First-principles data

SnTi₂O₆ in P3̄1m by DD-r2SCANH with spin-orbit coupling => bandgap difference (lowest direct − fundamental, DD-r2SCANH) 0.48 eV
scheelite-type calcium molybdenum oxide in I4₁/a by DD-r2SCANH with spin-orbit coupling => bandgap difference (lowest direct − fundamental, DD-r2SCANH) 0.00 eV
ZnCd₃S₄ in P4̄3m by DD-r2SCANH with spin-orbit coupling => bandgap difference (lowest direct − fundamental, DD-r2SCANH) 0.00 eV
In₂Ba₃P₄ in C2/c by DD-r2SCANH with spin-orbit coupling => bandgap difference (lowest direct − fundamental, DD-r2SCANH) 0.00 eV
HgTeSe₂ in C2/m by DD-r2SCANH with spin-orbit coupling => bandgap difference (lowest direct − fundamental, DD-r2SCANH) 0.25 eV
barium calcium tungsten oxide in I4/m by DD-r2SCANH with spin-orbit coupling => bandgap difference (lowest direct − fundamental, DD-r2SCANH) 0.02 eV
carlfriesite (CaTe₃O₈) by DD-r2SCANH with spin-orbit coupling => bandgap difference (lowest direct − fundamental, DD-r2SCANH) 0.07 eV
zinc silicofluoride in R3̄ by DD-r2SCANH with spin-orbit coupling => bandgap difference (lowest direct − fundamental, DD-r2SCANH) 0.22 eV
PbGeS2 in Pmc21 by DD-r2SCANH with spin-orbit coupling => bandgap difference (lowest direct − fundamental, DD-r2SCANH) 0.44 eV
CdBa₂Te₃ in Pnma by DD-r2SCANH with spin-orbit coupling => bandgap difference (lowest direct − fundamental, DD-r2SCANH) 0.00 eV
MgCrO4 in Cmcm by DD-r2SCANH => bandgap difference (lowest direct − fundamental, DD-r2SCANH) 0.09 eV
zinc-blende GeSi in F-43m by DD-r2SCANH with spin-orbit coupling => bandgap difference (lowest direct − fundamental, DD-r2SCANH) 1.53 eV
Zn₃HgTe₄ in Pmn2₁ by DD-r2SCANH with spin-orbit coupling => bandgap difference (lowest direct − fundamental, DD-r2SCANH) 0.00 eV
SiSeS in P21/c by DD-r2SCANH with spin-orbit coupling => bandgap difference (lowest direct − fundamental, DD-r2SCANH) 0.08 eV
Cu₃RbS₂ in C2/m by DD-r2SCANH with spin-orbit coupling => bandgap difference (lowest direct − fundamental, DD-r2SCANH) 0.04 eV
AgZn2AlTe4 in I-42m by DD-r2SCANH with spin-orbit coupling => bandgap difference (lowest direct − fundamental, DD-r2SCANH) 0.00 eV